Computed values

[rev-vdW-DF2 on r2SCAN+rVV10 geometries] Al2SiO5 in non-crystalline form, one H2O molecule, lowest-energy interstitial site of one cell, centre 1.87 Å from the nearest pristine host atom, shortest contact with the host H···O 1.39 Å (remark: not checked against measurements; a learned potential made the glass; for the intact gas, which may also react with the glass): solution energy (from the free gas, negative if bound) = -1.28 eV
[r2SCAN ΔSCF on r2SCAN+rVV10 geometries] pristine molybdenum (110) substrate, C atom (bonded to H, O and 2 C) of intact adsorbed AlMe2(OiPr), adsorbate coverage of 0.89 per nm² (remark: its lab check passed, but had no case like this; at best metastable, as a reacted form is lower): core-level C 1s binding energy (from the Fermi level, calibrated to one measured line) = 286.34 eV
[r2SCAN+rVV10] Si in place of Hf at the head-to-tail 90° domain wall on (011) in polar orthorhombic (Pca21) HfO2, a twin that exchanges b and c, by the operation (a,c,b), charge 0, defect at (0, 0, 0) of the non-polar parent's cell, one defect per 74 Å² of wall (remark: not checked against measurements): size of its energy difference between the two domains = 0.001 eV
[r2SCAN-D4//ωB97X-D3(BJ)] gas-phase oxidative addition CoCp(CO) + HCl → CoHCpCl(CO) (remark: the same calculation in ωB97M-V missed its lab check on transition metals' reaction enthalpies; a species has a lower, rearranged form): reaction enthalpy at 298 K = -95.0 kJ/mol
[transition-state theory on HSE06-D3(BJ)//r2SCAN+rVV10] clean (010)-oriented α-MoO3 slab, ligand transfer O* + BBr3 → O-BBr2* + Br*, which hands Br to a top Mo atom (originally bonded to 6 O), surface area of 1.29 nm² per cell (remark: not checked against measurements; a higher saddle may lie on the way; the saddle covers only a later part of the step; the slab may be too thin): log10 of the rate of crossing the barrier in s⁻¹ (from the gas at 1 Torr, per free site, 150 °C) = -2.7, log10 of the rate of crossing the barrier in s⁻¹ (from the gas at 1 Torr, per free site, 250 °C) = -2.1, log10 of the rate of crossing the barrier in s⁻¹ (from the gas at 1 Torr, per free site, 350 °C) = -1.7
[HISS] diamond cubic Si (Fd-3m), Zn on Si's site next to interstitial Li, net spin 1 μB at charge 0 and 0 μB at charge -1 (remark: the carrier changes its orbital on the way; from an extrapolated curve; such barriers missed their lab check, and real ones can be far lower): classical capture barrier from the configuration-coordinate curves (electron capture at charge 0) = 0.73 eV, classical capture barrier from the configuration-coordinate curves (hole capture at charge -1) = 0.10 eV
[r2SCAN with HSE06 band edges] ZnInGaO4 (zinc indium gallium oxide) (R3m), Re at the In position (ReIn) (remark: spin-orbit coupling matters here, and is left out; less sure for a partly filled d or f shell; an unsure finite-size correction; the host's gap may be too narrow): transition level above valence band (+4/+3) = 0.47 eV, transition level below conduction band (+4/+3) = 2.56 eV
[rev-vdW-DF2] reaction RuCp2* → Ru(cyclo[CCHCHCHCH])(Cp)* + H* on Al-terminated RuAl(100) (remark: this method missed its lab check; the barrier may be too low, as DFT didn't follow the whole path): activation barrier from the adsorbed reactant = 0.97 eV, energy of the transition state relative to the gas-phase reactant = 0.41 eV
[rev-vdW-DF2//r2SCAN+rVV10] fluorinated (10-10)-oriented wurtzite ZnO, fluorine areal density 11.9×10¹⁴ cm⁻², ligand transfer F* + In(CH3)3 → CH3* + InF(CH3)2, which hands CH3 to a top Zn atom (originally bonded to 4 F and 1 O), surface area of 1.34 nm² per cell (remark: r2SCAN+rVV10 missed its lab check on barriers; a higher saddle may lie on the way; the barrier may be largely the molecule's release from another site; the surface is metastable, as it has a lower form): activation barrier (from the adsorbed state) = 0.38 eV, transition-state energy (relative to the separated reactants) = -0.37 eV, reverse barrier (from the adsorbed products) = 0.83 eV, overall barrier (largest rise from any state to a later one, desorption included) = 1.37 eV
[PBEsol+SOC + Landauer transport] Σ49 (853)[-111] symmetric tilt grain boundary in fcc Ir (remark: the same calculation in r2SCAN missed its lab check): specific resistance = 0.691 fΩ m², mean electron reflection probability = 56.9 %, Landauer conductance per area = 0.8229 ×10¹⁵ S/m²
[rev-vdW-DF2] cyclo[CH(SiI2)CHCHCHCH] ring adsorbed on Si-terminated PtSi(011) (b < a < c setting): shortest bond from adsorbate I to surface Si = 3.06 Å, shortest bond from adsorbate Si to surface Pt = 2.37 Å, shortest bond from adsorbate C to surface Si = 1.97 Å, longest I-Si bond length within the adsorbate = 2.56 Å, Si-C bond length within the adsorbate = 1.89 Å, longest C-C bond length within the adsorbate = 1.56 Å
[ωB97M-V without VV10//ωB97X-D3(BJ)] gaseous GeCl2(PH3), name: dichloro(phosphine)germanium: dipole moment = 4.58 D
[rev-vdW-DF2 on r2SCAN+rVV10 geometries] amorphous SiO2 network averaging 1/6 OH group per Si atom (model stoichiometry Si36O75H6), reaction Si-O + H2O → Si-OH + H-O of one molecule with one Si-O bond, one typical bond, r = 1.61 Å, θ(Si–O–Si) = 171°, nearest neighbors of attacked Si: 4 O, of leaving O: 2 Si (remark: not checked against measurements; the glass is a bond-switching model): energy of the molecule beside the bond before it reacts (relative to the free gas and the empty glass) = -0.34 eV
[transition-state theory on ωB97M-V//r2SCAN+rVV10] amorphous Al2O3 with 7.2 OH per 100 Å² of surface, reaction C5H7O2* + H2 → Hacac + H* at a full inhibitor layer of acetylacetone (enol) (bound by Hacac + OH* → C5H7O2* + H2O; 3.6 per nm²), 1.11 nm² slab cell, gas phase at 10 Pa (remark: r2SCAN+rVV10 missed its lab check on layers' densities and losses; one patch of a glass that a learned potential made; the slab has a lower form): Arrhenius activation energy of the reaction from the adsorbed state (250 °C) = 1.84 eV, log10 of the rate constant of the reaction from the adsorbed state in s⁻¹ (250 °C) = -6.5, log10 of the reverse rate constant in s⁻¹ (250 °C) = 12.2, log10 of the reaction probability per collision (250 °C) = -19.5
[rev-vdW-DF2//r2SCAN+rVV10] dried amorphous SiO2, with strained, exposed Si and 1.4 free OH per nm², reaction Si3H8 → SiH2(SiH3)* + SiH3* (opening one of the surface's Si-O bonds), 1.45 nm² cell (remark: not checked against measurements; one patch of a glass that a learned potential made; the slab has a lower form): reaction energy (from the separated reactants to the adsorbed products) = -1.23 eV
[PBE0-D3(BJ)//ωB97X-D3(BJ)] gas-phase dissociation GeMeF2 → GeMeF + F (remark: not checked against measurements): bond dissociation energy at 0 K = 3.85 eV